Calculated properties

When CoCdH3 (Cmcm) (at 4 GPa) is calculated with rVV10, the unit cell dimension a is 3.091 Å, the cell parameter along the b axis is 12.00 Å, the unit-cell parameter c is 4.577 Å, the D_calc is 6.822 g/cm³, the nearest-neighbor distance averaged over all atoms is 1.683 Å and the average Cd-site bond length (3 nearest neighbors) is 2.333 Å.

When Hf2ZrTiN4 (Cmmm) (at 2 GPa) is calculated with PBEsol, the unit cell dimension a is 6.265 Å, the cell parameter along the b axis is 8.864 Å, the unit-cell parameter c is 3.140 Å, the D_calc is 10.52 g/cm³, the nearest-neighbor distance averaged over all atoms is 2.191 Å and the shortest N–X distance (X in the first shell) is 2.164 Å.

When RuCoAl2 (P21) (+3% biaxial strain in the (100) plane) is calculated with LDA, the unit cell dimension a is 4.528 Å, the cell parameter along the b axis is 4.764 Å, the unit-cell parameter c is 4.803 Å, the D_calc is 6.860 g/cm³, the nearest-neighbor distance averaged over all atoms is 2.402 Å and the shortest Ru–X distance (X in the first shell) is 2.434 Å.

We ran PBEsol on NaLiTaNbO6 (R3) and found that its unit cell dimension a is 5.326 Å, its unit-cell parameter c is 13.74 Å, its D_calc is 5.900 g/cm³ and its nearest-neighbor distance averaged over all atoms is 1.968 Å.

We ran LDA on Sc3GaO6 (R3) (at 12 GPa) and found that its unit cell dimension a is 5.124 Å, its unit-cell parameter c is 13.45 Å, its D_calc is 4.896 g/cm³, its nearest-neighbor distance averaged over all atoms is 1.956 Å, its shortest O–X distance (X in the first shell) is 1.908 Å and its maximum distance from O to its first-shell neighbors is 2.141 Å.

When Sr2CuWO6 (Fm-3m) (at 2 GPa) is calculated with PBE, the unit cell dimension a is 7.966 Å, the D_calc is 6.814 g/cm³, the nearest-neighbor distance averaged over all atoms is 2.118 Å and the average Cu-site bond length (6 nearest neighbors) is 2.056 Å.

We ran PBEsol on ordered In0.8Ga0.2P (Imm2) and found that its unit cell dimension a is 4.090 Å, its cell parameter along the b axis is 20.48 Å, its unit-cell parameter c is 5.789 Å, its D_calc is 4.683 g/cm³ and its nearest-neighbor distance averaged over all atoms is 2.469 Å.

When ordered MoS1.25Se0.75 (P3m1) (+1% biaxial strain in the (0001) plane) is calculated with rev-vdW-DF2, the unit cell dimension a is 3.249 Å, the unit-cell parameter c is 25.05 Å, the D_calc is 5.664 g/cm³, the nearest-neighbor distance averaged over all atoms is 2.451 Å, the shortest Mo–X distance (X in the first shell) is 2.419 Å and the maximum distance from Mo to its first-shell neighbors is 2.537 Å.

When Pt5PdGe2Si (Amm2) (+0.8% biaxial strain in the (001) plane) is calculated with PBEsol, the unit cell dimension a is 3.589 Å, the cell parameter along the b axis is 11.49 Å, the unit-cell parameter c is 6.507 Å, the D_calc is 15.54 g/cm³, the nearest-neighbor distance averaged over all atoms is 2.481 Å and the shortest Pd–X distance (X in the first shell) is 2.514 Å.

When ordered Si0.5Sn0.5 (P2/c) is calculated with PBE, the unit cell dimension a is 3.108 Å, the cell parameter along the b axis is 7.911 Å, the unit-cell parameter c is 3.884 Å, the D_calc is 5.520 g/cm³, the nearest-neighbor distance averaged over all atoms is 2.608 Å and the lattice angle β of the conventional cell is 112.3 °.

When LaAlO3 (I4/mcm) is calculated with PBE, the unit cell dimension a is 5.387 Å, the unit-cell parameter c is 7.672 Å, the D_calc is 6.381 g/cm³, the nearest-neighbor distance averaged over all atoms is 2.042 Å, the shortest Al–X distance (X in the first shell) is 1.918 Å and the maximum distance from Al to its first-shell neighbors is 1.921 Å. As measured, LaAlO3 (perovskite, R-3c) has a density of 6.532 g/cm³ (from unit-cell volume).

When ordered Sc0.6Al0.4N (C2/m) is calculated with PBEsol, the unit cell dimension a is 10.14 Å, the cell parameter along the b axis is 3.065 Å, the unit-cell parameter c is 7.482 Å, the D_calc is 4.248 g/cm³, the nearest-neighbor distance averaged over all atoms is 2.102 Å and the lattice angle β of the conventional cell is 119.6 °.

We ran r2SCAN on Hg6SSe2Te3 (P3m1) and found that its unit cell dimension a is 4.488 Å, its unit-cell parameter c is 21.99 Å, its D_calc is 7.691 g/cm³, its nearest-neighbor distance averaged over all atoms is 2.708 Å, its shortest Te–X distance (X in the first shell) is 2.803 Å and its maximum distance from Te to its first-shell neighbors is 2.842 Å.

When PtPd2NiSi4 (Pm) (+0.75% biaxial strain in the (001) plane) is calculated with PBEsol, the unit cell dimension a is 5.473 Å, the cell parameter along the b axis is 3.502 Å, the unit-cell parameter c is 5.880 Å, the D_calc is 8.530 g/cm³, the nearest-neighbor distance averaged over all atoms is 2.376 Å and the shortest Si–X distance (X in the first shell) is 2.349 Å.

We ran PBEsol on BaSrRu2O6 (Amm2) (+1% uniaxial strain along [001]) and found that its unit cell dimension a is 7.435 Å, its cell parameter along the b axis is 3.242 Å, its unit-cell parameter c is 10.43 Å, its D_calc is 6.911 g/cm³, its nearest-neighbor distance averaged over all atoms is 2.110 Å and its shortest Ru–X distance (X in the first shell) is 1.933 Å.

We ran PBEsol on In4N3As (Pmm2) (at 20 GPa) and found that its unit cell dimension a is 3.496 Å, its cell parameter along the b axis is 7.273 Å, its unit-cell parameter c is 4.933 Å, its D_calc is 7.629 g/cm³, its nearest-neighbor distance averaged over all atoms is 2.129 Å and its shortest In–X distance (X in the first shell) is 2.069 Å.